Calculated properties

r2SCAN predicts that MoSnS3Se in C2/m has an average Mo-site bond length (6 nearest neighbors) of 2.464 Å.

r²SCAN+rVV10 predicts that MoSn2Se6 in C2/m has an average Mo-site bond length (6 nearest neighbors) of 2.602 Å.

r2SCAN gives NbWMoO9 in P3m1 (remark: doubtful) an average Mo-site bond length (6 nearest neighbors) of 1.926 Å.